First-principles data

| compound | symmetry | method | calculated band-gap energy [eV] |
|---|---|---|---|
| (NH4)2C4N12 | C2/m, no. 12 | DFT-HSE06 | 3.2 |
| C3H18N3Na3O9S3 | R-3, no. 148 | DFT-HSE06 | 4.2 |
| LiBaEuO3 | Cmcm, no. 63 | DFT-HSE06 | 3.3 |
| MgTi4SnC2 | P-6m2, no. 187 | DFT-r2SCAN | 0.0 |